DFT results

We ran SevenNet-0 (machine-learned potential) on ZnNiSi (P4$_{2}$/mmc) and found that its Voigt–Reuss–Hill shear modulus is 25.88 GPa, its VRH-averaged elastic modulus E is 72.45 GPa, its elastic stiffness c11 is 171.2 GPa, its elastic stiffness c12 is 73.11 GPa, its elastic stiffness c13 is 103.7 GPa and its elastic stiffness c33 is 195.8 GPa.
When PdMn$_{2}$Zr$_{3}$ (P4/mmm) is calculated with SevenNet-0 (machine-learned potential), the Voigt–Reuss–Hill shear modulus is 38.32 GPa, the VRH-averaged elastic modulus E is 107.2 GPa, the elastic stiffness c11 is 227.9 GPa, the elastic stiffness c12 is 158.3 GPa, the elastic stiffness c13 is 143.7 GPa and the elastic stiffness c33 is 240.3 GPa.
We ran PET-MAD-S 1.6 (machine-learned potential) on CuPdHf (I4mm) and found that its Voigt–Reuss–Hill shear modulus is 54.19 GPa, its VRH-averaged elastic modulus E is 143.0 GPa, its elastic stiffness c11 is 164.9 GPa, its elastic stiffness c12 is 113.2 GPa, its elastic stiffness c13 is 98.29 GPa and its elastic stiffness c33 is 251.0 GPa.
We ran PET-OMat-S (machine-learned potential) on Ag$_{2}$CuSr$_{3}$As$_{3}$ (R32) and found that its Voigt–Reuss–Hill shear modulus is 27.79 GPa, its VRH-averaged elastic modulus E is 70.12 GPa, its frequency of the highest optical mode at Γ in the computed cell is 208.4 cm-1, its enthalpy of mixing ΔH$_{mix}$ from the P$\bar{6}$m2 end members SrCuAs and SrAgAs is -1.402 meV/atom, its Hill-averaged Poisson ratio is 0.262 and its polycrystalline longitudinal sound velocity is 3.896 km/s.
When CuCo$_{3}$Mo$_{2}$ (P$\bar{6}$m2) is calculated with MACE-MPA-0 (machine-learned potential), the Voigt–Reuss–Hill shear modulus is 46.32 GPa, the VRH-averaged elastic modulus E is 128.8 GPa, the elastic stiffness c11 is 258.8 GPa, the elastic stiffness c12 is 206.2 GPa, the elastic stiffness c13 is 128.0 GPa and the elastic stiffness c33 is 322.5 GPa.
When AlB$_{4}$N$_{3}$P$_{2}$ (R3m) is calculated with GGA-PBEsol, the Voigt–Reuss–Hill shear modulus is 145.3 GPa, the VRH-averaged elastic modulus E is 356.5 GPa, the elastic stiffness c11 is 390.4 GPa, the elastic stiffness c12 is 153.4 GPa, the elastic stiffness c13 is 78.09 GPa and the elastic stiffness c33 is 563.5 GPa.
We ran PET-OMAD-S (machine-learned potential) on ordered Sc$_{0.5}$In$_{0.5}$N (P2/m) and found that its Voigt–Reuss–Hill shear modulus is 105.2 GPa, its VRH-averaged elastic modulus E is 264.0 GPa, its Hill-averaged Poisson ratio is 0.255, its polycrystalline longitudinal sound velocity is 6.977 km/s, its transverse sound velocity v$_{t}$ of the polycrystalline aggregate is 4.002 km/s and its Debye characteristic temperature from elastic data is 580.2 K.
When Be2Hg2Zn3Te7 (R3m) is calculated with PET-OMat-S (machine-learned potential), the Voigt–Reuss–Hill shear modulus is 18.50 GPa, the VRH-averaged elastic modulus E is 48.42 GPa, the elastic stiffness c11 is 67.14 GPa, the elastic stiffness c12 is 27.04 GPa, the elastic stiffness c13 is 26.82 GPa and the elastic stiffness c33 is 86.33 GPa.
We ran LC-ωPBE on MnCu$_{2}$SiSe$_{4}$ (I$\bar{4}$2m) and found that its Voigt–Reuss–Hill shear modulus is 28.11 GPa, its VRH-averaged elastic modulus E is 74.85 GPa, its elastic stiffness c11 is 100.9 GPa, its elastic stiffness c12 is 66.73 GPa, its elastic stiffness c13 is 60.02 GPa and its elastic stiffness c33 is 92.55 GPa.
We ran GGA-PBEsol on Yb4Ag3PtSb4 (P-43m) and found that its Voigt–Reuss–Hill shear modulus is 30.44 GPa, its VRH-averaged elastic modulus E is 79.72 GPa, its frequency of the highest optical mode at Γ in the computed cell is 153.4 cm-1, its enthalpy of mixing ΔH$_{mix}$ from the F$\bar{4}$3m end members YbPtSb and YbAgSb is -14.38 meV/atom, its Hill-averaged Poisson ratio is 0.309 and its polycrystalline longitudinal sound velocity is 3.380 km/s.
We ran PET-OMAD-S (machine-learned potential) on ordered In$_{0.2}$Ga$_{0.8}$N (Imm2) and found that its Voigt–Reuss–Hill shear modulus is 84.82 GPa, its VRH-averaged elastic modulus E is 217.8 GPa, its Hill-averaged Poisson ratio is 0.284, its Vickers hardness (empirical model) is 12.81 GPa, its polycrystalline longitudinal sound velocity is 6.651 km/s and its transverse sound velocity v$_{t}$ of the polycrystalline aggregate is 3.655 km/s.
When ScLuSe$_{2}$BrCl (Pmm2) is calculated with SevenNet-l3i5+D3(BJ) (machine-learned potential), the Voigt–Reuss–Hill shear modulus is 15.17 GPa, the VRH-averaged elastic modulus E is 38.91 GPa and the Hill-averaged Poisson ratio is 0.283.
We ran PET-OMat-S (machine-learned potential) on SnAu$_{2}$BaSe$_{4}$ (I222) and found that its Voigt–Reuss–Hill shear modulus is 7.83 GPa, its VRH-averaged elastic modulus E is 21.25 GPa, its Hill-averaged Poisson ratio is 0.357, its polycrystalline longitudinal sound velocity is 2.318 km/s, its transverse sound velocity v$_{t}$ of the polycrystalline aggregate is 1.093 km/s and its Debye characteristic temperature from elastic data is 117.1 K.
We ran PET-OMAD-S (machine-learned potential) on AuCaSrSb (F$\bar{4}$3m) and found that its Voigt–Reuss–Hill shear modulus is 22.39 GPa, its VRH-averaged elastic modulus E is 57.61 GPa, its elastic stiffness c11 is 89.78 GPa, its elastic stiffness c12 is 22.56 GPa, its elastic stiffness c44 is 16.96 GPa and its Hill-averaged Poisson ratio is 0.286.
When Ta2VSi2C5 (P3m1) is calculated with PET-MAD-S 1.6 (machine-learned potential), the Voigt–Reuss–Hill shear modulus is 106.1 GPa, the VRH-averaged elastic modulus E is 273.6 GPa, the elastic stiffness c11 is 376.1 GPa, the elastic stiffness c12 is 114.9 GPa, the elastic stiffness c13 is 138.2 GPa and the elastic stiffness c33 is 421.1 GPa.
We ran MACE-MPA-0 (machine-learned potential) on lithium sodium sulfate (I$\bar{4}$) and found that its Voigt–Reuss–Hill shear modulus is 13.59 GPa, its VRH-averaged elastic modulus E is 36.33 GPa, its elastic stiffness c11 is 58.13 GPa, its elastic stiffness c12 is 27.42 GPa, its elastic stiffness c13 is 29.27 GPa and its elastic stiffness c33 is 47.28 GPa.
We ran PET-OMat-S (machine-learned potential) on NiZrSb (P6$_{3}$mc) and found that its Voigt–Reuss–Hill shear modulus is 58.39 GPa, its VRH-averaged elastic modulus E is 149.5 GPa, its elastic stiffness c11 is 199.0 GPa, its elastic stiffness c12 is 97.45 GPa, its elastic stiffness c13 is 73.88 GPa and its elastic stiffness c33 is 149.9 GPa.
We ran GGA-PBEsol on SnIn$_{2}$S (I$\bar{4}$2d) and found that its Voigt–Reuss–Hill shear modulus is 16.03 GPa, its VRH-averaged elastic modulus E is 42.71 GPa, its elastic stiffness c11 is 53.10 GPa, its elastic stiffness c12 is 37.48 GPa, its elastic stiffness c13 is 35.46 GPa and its elastic stiffness c33 is 58.47 GPa.
When CsTl2I3 (P-3m1) is calculated with PET-OMAD-S (machine-learned potential), the Voigt–Reuss–Hill shear modulus is 5.38 GPa, the VRH-averaged elastic modulus E is 14.36 GPa, the elastic stiffness c11 is 22.18 GPa, the elastic stiffness c12 is 8.26 GPa, the elastic stiffness c13 is 13.19 GPa and the elastic stiffness c33 is 16.23 GPa.
When RuNi2Ga3 (P4/mmm) is calculated with MACE-MPA-0 (machine-learned potential), the Voigt–Reuss–Hill shear modulus is 57.98 GPa, the VRH-averaged elastic modulus E is 155.7 GPa, the elastic stiffness c11 is 216.9 GPa, the elastic stiffness c12 is 140.8 GPa, the elastic stiffness c13 is 133.2 GPa and the elastic stiffness c33 is 237.0 GPa.
When Ca$_{3}$Mg$_{2}$SrBa$_{6}$ (Imm2) is calculated with PET-OMAD-S (machine-learned potential), the Voigt–Reuss–Hill shear modulus is 6.44 GPa, the VRH-averaged elastic modulus E is 16.36 GPa, the frequency of the highest optical mode at Γ in the computed cell is 137.0 cm-1, the enthalpy of mixing ΔH$_{mix}$ from the F$\bar{4}$3m end members Ba$_{2}$SrCa and Ba$_{2}$MgCa is 18.80 meV/atom, the Hill-averaged Poisson ratio is 0.270 and the polycrystalline longitudinal sound velocity is 2.460 km/s.
We ran PET-OMat-S (machine-learned potential) on Fe$_{3}$VTa$_{2}$ (R$\bar{3}$m) and found that its Voigt–Reuss–Hill shear modulus is 77.54 GPa, its VRH-averaged elastic modulus E is 203.8 GPa, its elastic stiffness c11 is 314.5 GPa, its elastic stiffness c12 is 137.2 GPa, its elastic stiffness c13 is 118.6 GPa and its elastic stiffness c33 is 275.0 GPa.
When PbGe9 (Cm) is calculated with MACE-MPA-0 (machine-learned potential), the Voigt–Reuss–Hill shear modulus is 30.48 GPa, the VRH-averaged elastic modulus E is 78.35 GPa, the Hill-averaged Poisson ratio is 0.285, the polycrystalline longitudinal sound velocity is 4.205 km/s, the transverse sound velocity v$_{t}$ of the polycrystalline aggregate is 2.304 km/s and the Debye characteristic temperature from elastic data is 261.9 K.
When Al$_{2}$Na$_{2}$S$_{3}$Te (C2) is calculated with GGA-PBEsol, the Voigt–Reuss–Hill shear modulus is 12.49 GPa, the VRH-averaged elastic modulus E is 33.17 GPa, the Hill-averaged Poisson ratio is 0.328, the polycrystalline longitudinal sound velocity is 4.220 km/s, the transverse sound velocity v$_{t}$ of the polycrystalline aggregate is 2.138 km/s and the Debye characteristic temperature from elastic data is 245.4 K.
We ran r²SCAN on rock-salt rubidium hydride (Fm$\bar{3}$m) and found that its Voigt–Reuss–Hill shear modulus is 8.73 GPa, its VRH-averaged elastic modulus E is 21.13 GPa, its elastic stiffness c11 is 28.04 GPa, its elastic stiffness c12 is 4.21 GPa, its elastic stiffness c44 is 7.07 GPa and its frequency of the highest optical mode at Γ in the computed cell is 587.9 cm-1.
When NaLiSe (F-43m) is calculated with PET-OMat-S (machine-learned potential), the Voigt–Reuss–Hill shear modulus is 10.11 GPa, the VRH-averaged elastic modulus E is 26.99 GPa, the elastic stiffness c11 is 49.83 GPa, the elastic stiffness c12 is 16.12 GPa, the elastic stiffness c44 is 7.08 GPa and the Hill-averaged Poisson ratio is 0.336.
When BaAs$_{2}$Sb (C2/m) is calculated with GGA-PBEsol, the Voigt–Reuss–Hill shear modulus is 17.10 GPa, the VRH-averaged elastic modulus E is 44.15 GPa, the Hill-averaged Poisson ratio is 0.291, the polycrystalline longitudinal sound velocity is 3.163 km/s, the transverse sound velocity v$_{t}$ of the polycrystalline aggregate is 1.718 km/s and the Debye characteristic temperature from elastic data is 185.1 K.
When Al$_{2}$In$_{5}$As$_{5}$P$_{2}$ (R3m) is calculated with GGA-PBEsol, the Voigt–Reuss–Hill shear modulus is 30.96 GPa, the VRH-averaged elastic modulus E is 79.76 GPa, the elastic stiffness c11 is 109.6 GPa, the elastic stiffness c12 is 41.69 GPa and the elastic stiffness c13 is 35.53 GPa.
When TaRu7 (P-6m2) is calculated with SevenNet-0 (machine-learned potential), the Voigt–Reuss–Hill shear modulus is 33.34 GPa, the VRH-averaged elastic modulus E is 96.18 GPa, the elastic stiffness c11 is 319.7 GPa, the elastic stiffness c12 is 270.7 GPa, the elastic stiffness c13 is 228.1 GPa and the elastic stiffness c33 is 420.8 GPa.
We ran GGA-PBEsol on SnCdPb$_{2}$Se$_{4}$ (P2/m) and found that its Voigt–Reuss–Hill shear modulus is 25.17 GPa, its VRH-averaged elastic modulus E is 65.87 GPa, its Hill-averaged Poisson ratio is 0.308, its polycrystalline longitudinal sound velocity is 3.459 km/s, its transverse sound velocity v$_{t}$ of the polycrystalline aggregate is 1.821 km/s and its Debye characteristic temperature from elastic data is 203.9 K.
When K$_{6}$OTe$_{2}$ (Fm$\bar{3}$m) is calculated with SevenNet-l3i5 (machine-learned potential), the Voigt–Reuss–Hill shear modulus is 7.83 GPa, the VRH-averaged elastic modulus E is 19.74 GPa, the elastic stiffness c11 is 24.42 GPa, the elastic stiffness c12 is 8.42 GPa, the elastic stiffness c44 is 7.72 GPa and the Hill-averaged Poisson ratio is 0.261.
We ran SevenNet-l3i5 (machine-learned potential) on MgCdPb2As4 (I-4) and found that its Voigt–Reuss–Hill shear modulus is 12.75 GPa, its VRH-averaged elastic modulus E is 35.22 GPa, its elastic stiffness c11 is 60.56 GPa, its elastic stiffness c12 is 43.28 GPa, its elastic stiffness c13 is 42.70 GPa and its elastic stiffness c33 is 65.05 GPa.